Task: estimate the r2SCAN+rVV10 result for an AlCuNiZr(110) slab in No. 216 (8.6 Å thick layer).
Answer: surface energy 2.11 J/m²

Task: estimate the Stillinger-Weber (force field) result for ZnCd2S2Se in No. 36.
Answer: shear modulus (Hill average) 37.62 GPa, Young's modulus (Hill average) 94.78 GPa, Poisson's ratio (Hill average) 0.260, longitudinal speed of sound in a polycrystal 4.825 km/s, transverse speed of sound in a polycrystal 2.749 km/s and elastic Debye temperature 315.0 K

Q: What does PBEsol give for a neutral K vacancy in K2LaRuO6 in Fm-3m (30-atom cell, from the pure elements)?
A: The defect formation energy is 3.74 eV.

Task: estimate the r2SCAN+SOC result for a Ga3PdCa3Ge2(10-10) slab in No. 189 (6.0 Å thick layer).
Answer: density of states within about 0.2 eV of the Fermi level 0.808 states/eV per atom

Task: estimate the r²SCAN result for Pb substituting for Nb (Pb_Nb) (5-fold site) in Nb4BaO6 in No. 123 (doped with 12.5% lead).
Answer: density of states within about 0.4 eV of the Fermi level 0.215 states/eV per atom

Q: What does PBEsol give for a HgCd3Se4(110) slab in No. 31 (11.3 Å thick layer)?
A: The calculated band gap is 1.06 eV.

Q: What does r2SCAN+D3(BJ) give for Al2Te5 in No. 12?
A: The volume is 32.5 Å³ per atom.

Q: What does PBEsol give for a Zn6Cu5(001) slab in No. 71 (11.3 Å thick layer)?
A: The density of states within about 0.2 eV of the Fermi level is 0.275 states/eV per atom.

Task: estimate the LDA result for As substituting for O (As_O) in IrO2 (iridium(IV) oxide) in No. 136 (sublattice concentration 1/16) (remark: doubtful: it includes the strain energy of another functional's geometry).
Answer: substitution energy 5.07 eV

Task: estimate the r²SCAN result for a SrBaGe3(100) slab in No. 63 (9.7 Å thick layer).
Answer: density of states within about 0.2 eV of the Fermi level 0.452 states/eV per atom

Q: What does PBEsol+DMFT give for InAu12Pd3 in No. 123?
A: The largest lasting moment of a d shell in the paramagnet is 0.015 μB and the largest instantaneous moment of a d shell is 0.614 μB.

Task: estimate the PBEsol result for a NbYN2(100) slab in No. 62 (14.0 Å thick layer).
Answer: work function 3.84 eV

Q: What does PET-OMat-S (machine-learned potential) give for an Au4PtY5(101) slab in No. 123 (10.4 Å thick layer)?
A: The surface energy is 1.04 J/m².

Task: estimate the PET-OMat-S (machine-learned potential) result for a Sc5SiTe4(100) slab in No. 87 (9.1 Å thick layer).
Answer: surface energy 0.73 J/m²

Q: What does SOGGA give for a Sn2RhLa6(10-10) slab in No. 189 (7.3 Å thick layer) (remark: doubtful: it includes the strain energy of another functional's geometry)?
A: The surface energy is 1.04 J/m².

Q: What does r²SCAN give for a ZrY2Sb3(110) slab in No. 139 (12.0 Å thick layer)?
A: The work function is 3.75 eV.

Task: estimate the r²SCAN result for an AuRu4Sc5(101) slab in No. 123 (9.4 Å thick layer).
Answer: density of states within about 0.2 eV of the Fermi level 0.714 states/eV per atom

Q: What does LDA give for B4CO4 in No. 82?
A: The hole mass (harmonic mean over directions) is 1.847 m_e.

Task: estimate the AM05 result for P substituting for B (P_B) in hexagonal tantalum diboride (sublattice concentration 1/16).
Answer: density of states within about 0.4 eV of the Fermi level 0.346 states/eV per atom

Q: What does r²SCAN give for a LaCaBa(100) slab in No. 129 (3.9 Å thick layer) (remark: doubtful: a label or description may not fit the structure that was computed)?
A: The density of states within about 0.2 eV of the Fermi level is 1.706 states/eV per atom.

Q: What does GAM give for W8NbTa3 in No. 156?
A: The density of states within about 0.4 eV of the Fermi level is 0.555 states/eV per atom.

Task: estimate the PBEsol result for the (001) surface of ScIrO4 in P21/c (10.5 Å film).
Answer: surface energy 1.31 J/m²

Task: estimate the HSEsol result for the (10-10) surface of AuBi in P63/mmc (15.9 Å film).
Answer: density of states within about 0.2 eV of the Fermi level 0.329 states/eV per atom

Q: What does HISS give for SrRbCl3 in No. 62?
A: The calculated band gap is 7.36 eV.

Q: What does HSE06 give for Zn substituting for Mn (Zn_Mn) (next to 2 Ir and 10 Mn) in IrMn5 in No. 189 (sublattice concentration 1/30)?
A: The density of states within about 0.4 eV of the Fermi level is 0.765 states/eV per atom.

Q: What does OFR2 give for a neutral Pt vacancy in Co2PtTe4 in Fd-3m (28-atom cell, from the pure elements) (remark: doubtful: it includes the strain energy of another functional's geometry)?
A: The defect formation energy is 0.62 eV.

Q: What does MVS give for Cd substituting for Al (Cd_Al) (4-fold site) in AlInMgO4 in No. 8 (sublattice concentration 1/4)?
A: The calculated widest gap near the Fermi level is 3.285 eV and the calculated gap between filled and empty levels is 0.000 eV.

Task: estimate the r2SCAN+D3(BJ)-ATM result for Ir substituting for W (Ir_W) in Al5W in No. 182 (sublattice concentration 1/8).
Answer: density of states within about 0.4 eV of the Fermi level 0.212 states/eV per atom

Task: estimate the rVV10 result for vanadium substituting for Mo in MoTiW2S8 in No. 156 (sublattice concentration 1/4).
Answer: density of states within about 0.4 eV of the Fermi level 0.228 states/eV per atom

Task: estimate the r²SCAN result for a neutral Y vacancy in La3YGa4 in P4/mmm (32-atom cell).
Answer: density of states within about 0.4 eV of the Fermi level 0.642 states/eV per atom

Q: What does HSE06 give for AlZnCuPd in No. 99?
A: The calculated band gap is 0.00 eV.

Task: estimate the r²SCAN result for a Zn4HgTe5(100) slab in No. 44 (8.7 Å thick layer).
Answer: calculated smallest direct gap 1.875 eV